amorphous SiO2 with 4.1 OH/nm², tricarbonyl(cycloheptatriene)molybdenum adsorbed on a full inhibitor layer of (dimethylamino)trimethylsilane (bound by SiMe3(NMe2) + H* → SiC3H9* + C2H7N; 2.8 per nm²), 1.45 nm² cell / transition-state theory on r2SCAN+rVV10 (remark: not checked against measurements; one patch of a glass that a learned potential made; the slab has a lower form; with estimated vibrations) / log10 of the molecular desorption rate constant in s⁻¹ at 150 °C: 11.9
bare W(110) surface, Mo(CO)6 adsorbed on a full inhibitor layer of butylamine (bound by BuNH2 → C4H10N* + ½ H2; 6.1 per nm²), less one molecule per cell,, 1.48 nm² cell / transition-state theory on optB88-vdW//r2SCAN+rVV10 (remark: not checked against measurements; it binds more strongly between the inhibitors; rates may be too high at low temperature; with estimated vibrations) / log10 of the molecular desorption rate constant in s⁻¹ at 150 °C: 10.8 / log10 of the molecular desorption rate constant in s⁻¹ at 250 °C: 11.9 / log10 of the molecular desorption rate constant in s⁻¹ at 350 °C: 12.6
bare Ru(0001), (cyclopentadienyl)tris(dimethylamido)hafnium adsorbed on a full inhibitor layer of ethanol (bound by EtOH → C2H5O* + ½ H2; 5.7 per nm²), 1.57 nm² cell / transition-state theory on optB88-vdW//r2SCAN+rVV10 (remark: not checked against measurements; with estimated vibrations) / log10 of the molecular desorption rate constant in s⁻¹ at 150 °C: 10.7 / log10 of the molecular desorption rate constant in s⁻¹ at 250 °C: 12.3